Simulation summary

Within DFT-r2SCAN, GeSi2 (P-3m1, no. 164) (-0.5% equibiaxial strain in (0001)) is found to have a mean atomic volume of 20.7 A^3/atom.